First-principles data

According to r²SCAN+U, for the best-conducting or the mean polarisation, cubic BaFeO₃ (space group No. 221) (wavelength: 633, thickness: 10) (remark: above a zero of ε1 at 1.23 eV that is too damped to count) has an energy of the lowest plasmon for the best-conducting or the mean polarisation of 3.89 eV. At the r²SCAN, for the best-conducting or the mean polarisation level, YRh2Si (space group P63/mmc) shows an energy of the lowest plasmon for the best-conducting or the mean polarisation of 18.47 eV. According to r²SCAN, for the best-conducting or the mean polarisation, La₄CO₃ (space group No. 65) (remark: above a zero of ε1 at 1.92 eV that is too damped to count) has an energy of the lowest plasmon for the best-conducting or the mean polarisation of 12.10 eV. According to r²SCAN, for the best-conducting or the mean polarisation, La₃AlC₃ (space group No. 51) (remark: above a zero of ε1 at 0.83 eV that is too damped to count) has an energy of the lowest plasmon for the best-conducting or the mean polarisation of 11.16 eV. At the PBEsol, for the best-conducting or the mean polarisation level, Hf3C2O (space group C2/m) (wavelength: 633, thickness: 10) (remark: above a zero of ε1 at 2.32 eV that is too damped to count) shows an energy of the lowest plasmon for the best-conducting or the mean polarisation of 19.29 eV. According to r²SCAN, for the best-conducting or the mean polarisation, PrScGe (space group No. 139) (remark: above a zero of ε1 at 0.50 eV that is too damped to count) has an energy of the lowest plasmon for the best-conducting or the mean polarisation of 13.92 eV. At the r²SCAN, for the best-conducting or the mean polarisation level, Fe8Ga (space group I4/mmm) (remark: above a zero of ε1 at 3.21 eV that is too damped to count) shows an energy of the lowest plasmon for the best-conducting or the mean polarisation of 16.19 eV. At the r²SCAN, for the best-conducting or the mean polarisation level, Er₆Ni₂Ga (space group No. 71) (remark: above a zero of ε1 at 0.83 eV that is too damped to count) shows an energy of the lowest plasmon for the best-conducting or the mean polarisation of 13.79 eV. According to r²SCAN+rVV10, for the best-conducting or the mean polarisation, ThCoSn (space group No. 189) (remark: above a zero of ε1 at 0.47 eV that is too damped to count) has an energy of the lowest plasmon for the best-conducting or the mean polarisation of 15.01 eV. At the r²SCAN, for the best-conducting or the mean polarisation level, Nd₁₁Au₄In₉ (space group No. 65) (remark: above a zero of ε1 at 0.82 eV that is too damped to count) shows an energy of the lowest plasmon for the best-conducting or the mean polarisation of 12.37 eV. According to r²SCAN, for the best-conducting or the mean polarisation, ScRuSn (space group No. 139) (remark: above a zero of ε1 at 0.74 eV that is too damped to count) has an energy of the lowest plasmon for the best-conducting or the mean polarisation of 14.26 eV. According to r²SCAN, for the best-conducting or the mean polarisation, YCBr (space group No. 12) has an energy of the lowest plasmon for the best-conducting or the mean polarisation of 2.47 eV. According to r²SCAN, for the best-conducting or the mean polarisation, Ba₃Ge₂N₂ (space group No. 11) (remark: above a zero of ε1 at 1.07 eV that is too damped to count) has an energy of the lowest plasmon for the best-conducting or the mean polarisation of 10.51 eV. At the r²SCAN, for the best-conducting or the mean polarisation level, Zr₃C₂S (space group No. 194) (remark: above a zero of ε1 at 2.27 eV that is too damped to count) shows an energy of the lowest plasmon for the best-conducting or the mean polarisation of 20.42 eV. According to r²SCAN, for the best-conducting or the mean polarisation, Sc₂BiSe (space group No. 166) (remark: above a zero of ε1 at 1.24 eV that is too damped to count) has an energy of the lowest plasmon for the best-conducting or the mean polarisation of 16.27 eV. At the r²SCAN+rVV10, for the best-conducting or the mean polarisation level, MgZr₆O₁₂ (space group No. 148) (remark: above a zero of ε1 at 0.13 eV that is too damped to count) shows an energy of the lowest plasmon for the best-conducting or the mean polarisation of 14.19 eV. According to r²SCAN+rVV10, for the best-conducting or the mean polarisation, In2Sb2Se5 (space group P-3m1) (remark: above a zero of ε1 at 0.22 eV that is too damped to count) has an energy of the lowest plasmon for the best-conducting or the mean polarisation of 15.49 eV. According to r²SCAN, for the best-conducting or the mean polarisation, Hf9Mo4Fe (space group P63/mmc) (remark: above a zero of ε1 at 1.01 eV that is too damped to count) has an energy of the lowest plasmon for the best-conducting or the mean polarisation of 19.30 eV. At the r²SCAN, for the best-conducting or the mean polarisation level, Hf₂CN (space group No. 166) (remark: above a zero of ε1 at 2.31 eV that is too damped to count) shows an energy of the lowest plasmon for the best-conducting or the mean polarisation of 22.21 eV. According to PBEsol, for the best-conducting or the mean polarisation, Ba₄Nb₂₅O₄₀ (space group No. 10) (wavelength: 633, thickness: 10) (remark: above a zero of ε1 at 0.63 eV that is too damped to count) has an energy of the lowest plasmon for the best-conducting or the mean polarisation of 12.51 eV. At the r²SCAN, for the best-conducting or the mean polarisation level, Tb₄Zn₃Al (space group No. 47) (remark: above a zero of ε1 at 0.86 eV that is too damped to count) shows an energy of the lowest plasmon for the best-conducting or the mean polarisation of 13.06 eV. According to r²SCAN, for the best-conducting or the mean polarisation, cubic BaNbO₃ has an energy of the lowest plasmon for the best-conducting or the mean polarisation of 2.12 eV. At the r²SCAN, for the best-conducting or the mean polarisation level, PrIrSb (space group No. 62) (remark: above a zero of ε1 at 1.52 eV that is too damped to count) shows an energy of the lowest plasmon for the best-conducting or the mean polarisation of 15.56 eV. At the r²SCAN+rVV10, for the best-conducting or the mean polarisation level, V5GaC2 (space group Immm) (remark: above a zero of ε1 at 1.09 eV that is too damped to count) shows an energy of the lowest plasmon for the best-conducting or the mean polarisation of 22.08 eV.